First-principles data

Compound & Case & Functional & Remark & Bader charge of O (ground state) [e] \\
\hline
α-cristobalite SiO2(101) with 2.4 OSiMe3 and 2.4 OH per nm² & O atom (bonded to O and Si of the surface; accepting an H bond from O) of adsorbed atomic O, coverage 0.61 per nm² & r2SCAN on r2SCAN+rVV10 geometries & one of several forms of this termination; at best metastable, as a reacted form is lower; a bond of the surface opens & -0.82 \\